Simulation summary

G₀W₀@r2SCAN (with r2SCAN's spin-orbit coupling added) predicts that P₄O₇Se in P2₁/c has a theoretical minimum direct band gap (G0W0+SOC) of 6.60 eV and a theoretical G0W0+SOC direct–fundamental gap difference of 0.06 eV.
G₀W₀@r2SCAN (with r2SCAN's spin-orbit coupling added) gives MgBe₂Te₃ in Cc a theoretical minimum direct band gap (G0W0+SOC) of 3.65 eV and a theoretical G0W0+SOC direct–fundamental gap difference of 0.55 eV.